Computed values

WS2, two-dimensional crystal | optB88-vdW | ionization potential (IP) 5.92 eV
MoS2, two-dimensional crystal, two layers, parallel, S over a hollow | LDA (remark: doubtful) | ionization potential (IP) 5.42 eV
GaSe, two-dimensional crystal, two layers, turned 180°, Se over Se | rVV10 | ionization potential (IP) 5.72 eV
Bi2S3, two-dimensional crystal, two layers, parallel, S over a deeper S | PBE+D3(BJ) | ionization potential (IP) 6.05 eV
InGaS2, two-dimensional crystal, two layers, parallel, S over In | HSE06 (remark: doubtful) | ionization potential (IP) 6.80 eV
WTe2, two-dimensional crystal, two layers, turned 180°, Te over W | TPSS | ionization potential (IP) 4.69 eV
CdInAlS4, two-dimensional crystal | LDA (remark: doubtful) | ionization potential (IP) 5.16 eV
PtSe2, two-dimensional crystal, two layers, parallel, Se over Pt | PBE+D3(BJ) | ionization potential (IP) 5.14 eV
LuTlPI, two-dimensional crystal, two layers, turned 180°, Tl over Lu | rev-vdW-DF2 (remark: doubtful) | ionization potential (IP) 5.52 eV
MoSe2, two-dimensional crystal, two layers, turned 180°, Se over a hollow | HSE06@PBE | ionization potential (IP) 5.23 eV
Ge2Sb2S5, two-dimensional crystal, two layers, parallel, S over Sb | rev-vdW-DF2 | ionization potential (IP) 5.62 eV
WSeTe, two-dimensional crystal, two layers, parallel, Se over a hollow | PBE+D3(BJ) (remark: doubtful) | ionization potential (IP) 3.94 eV
BiSbSe2Te, sheet, two layers, parallel, Se over Se | HSE06 (remark: doubtful: the result may have an error that comes from the set-up or the analysis) | ionization potential (IP) 5.88 eV
PtSSe, sheet, two layers, turned 180°, Se over Se | LDA (remark: doubtful) | ionization potential (IP) 6.04 eV
CdBr2, two-dimensional crystal | r2SCAN+D3(BJ) | ionization potential (IP) 7.59 eV
Zn2PBr, two-dimensional crystal, two layers, parallel, Br over Br | HSE06 (remark: doubtful) | ionization potential (IP) 4.76 eV